Zr4Pt4SnGeSi2 (Pm) / DFT-HSE06 / incompressibility: 162 GPa
TiTcCoSn (F-43m) / MACE-MPA-0 (machine-learned potential) / incompressibility: 190 GPa
CaMg₅La₄ (No. 123) / SevenNet-l3i5 (machine-learned potential) / incompressibility: 34 GPa
MgMnSi (No. 129) / DFT-PBEsol / incompressibility: 101 GPa
Al2PAs (R-3m) / GFN1-xTB (tight binding) / incompressibility: 88 GPa
Y₂Ga₃Al₃ (No. 166) / DFT-PBEsol / incompressibility: 75 GPa
Co₄IrPtPd₂Si₄ (No. 121) / MACE-MPA-0 (machine-learned potential) / incompressibility: 169 GPa
Zr₂TaVNb₁₂ (No. 44) / DFT-PBEsol / incompressibility: 167 GPa
AgBS2 (I-42d) / DFT-PBEsol / incompressibility: 105 GPa
Ag₃Cu₇ (No. 99) / MEAM (force field) / incompressibility: 135 GPa
K2Sc2TeSeS2 (Cm) / DFT-PBEsol / incompressibility: 42 GPa
Pd2SeS3 (Pc) / rVV10 / incompressibility: 44 GPa
NbPd₃Au₅ (No. 44) / PET-OMAD-S (machine-learned potential) / incompressibility: 179 GPa
MoRh2Co (I4/mmm) / DFT-PBEsol / incompressibility: 278 GPa
ScSbO₄ (No. 65) / DFT-HSE06 / incompressibility: 194 GPa
Ba₂GaAsP (No. 59) / SevenNet-0 (machine-learned potential) / incompressibility: 29 GPa
MgZnTe2 (Pmn21) / DFT-PBEsol / incompressibility: 43 GPa
Ba₄Zn₂PNAs₂ (No. 6) / PET-OMAD-S (machine-learned potential) / incompressibility: 36 GPa
Cd₂Zn₃HgS₅Te (No. 1) / PET-OMat-S (machine-learned potential) / incompressibility: 55 GPa
IrCoRhAl₄ (No. 38) / MACE-MPA-0 (machine-learned potential) / incompressibility: 168 GPa
MgCdZnS3 (Cm) / SevenNet-0 (machine-learned potential) / incompressibility: 58 GPa
TiSb₂P₂ (No. 38) / DFT-r2SCAN / incompressibility: 77 GPa
RhCuSe4 (P2/m) / PET-OMat-S (machine-learned potential) / incompressibility: 46 GPa
Pb2Si (Fm-3m) / DFT-PBEsol / incompressibility: 47 GPa